r2SCAN+U run on Cr5Sr5O14 in R-3m, No. 166 finished: distance between the nearest chromium and oxygen atoms = 1.69 Å, distance between the nearest strontium and oxygen atoms = 2.45 Å
r2SCAN+rVV10 run on Bi4Se5S in C2/m finished: distance between the nearest bismuth and selenium atoms = 2.67 Å, distance between the nearest bismuth and sulfur atoms = 2.94 Å
r2SCAN+U run on V2NbO6 in P1, No. 1 finished: distance between the nearest vanadium and oxygen atoms = 1.72 Å, distance between the nearest niobium and oxygen atoms = 1.82 Å
DFT-r2SCAN run on Ti2SbP in P63/mmc finished: distance between the nearest titanium and phosphorus atoms = 2.45 Å, distance between the nearest titanium and antimony atoms = 2.82 Å
DFT-r2SCAN run on RhNaK2F6 in Fm-3m, No. 225 finished: distance between the nearest rhodium and fluorine atoms = 1.98 Å, distance between the nearest sodium and fluorine atoms = 2.19 Å, distance between the nearest potassium and fluorine atoms = 2.95 Å
r2SCAN+rVV10 run on Cu2MgSiTe4 in I-42m finished: distance between the nearest silicon and tellurium atoms = 2.54 Å, distance between the nearest copper and tellurium atoms = 2.56 Å, distance between the nearest magnesium and tellurium atoms = 2.80 Å
r2SCAN+U run on CuMn2P2O8 in P-1, No. 2 finished: distance between the nearest phosphorus and oxygen atoms = 1.52 Å, distance between the nearest copper and oxygen atoms = 1.92 Å, distance between the nearest manganese and oxygen atoms = 2.10 Å
DFT-r2SCAN run on LaCuW2O8 in P-1 finished: distance between the nearest tungsten and oxygen atoms = 1.75 Å, distance between the nearest copper and oxygen atoms = 1.86 Å, distance between the nearest lanthanum and oxygen atoms = 2.42 Å
DFT-r2SCAN run on PbAs2O6 in P-31m, No. 162 finished: distance between the nearest arsenic and oxygen atoms = 1.84 Å, distance between the nearest lead and oxygen atoms = 2.55 Å
r2SCAN+rVV10 run on MgCa2As2 in Cmc21, No. 36 finished: distance between the nearest magnesium and arsenic atoms = 2.58 Å, distance between the nearest calcium and arsenic atoms = 2.92 Å
DFT-r2SCAN run on Pd3Sr2P3 in Immm, No. 71 finished: P–P nearest-neighbor distance = 2.26 Å, distance between the nearest palladium and phosphorus atoms = 2.41 Å, distance between the nearest strontium and palladium atoms = 3.14 Å, distance between the nearest strontium and phosphorus atoms = 3.18 Å
DFT-r2SCAN run on Mo4InS8 in F-43m, No. 216 finished: distance between the nearest molybdenum and sulfur atoms = 2.35 Å, distance between the nearest indium and sulfur atoms = 2.42 Å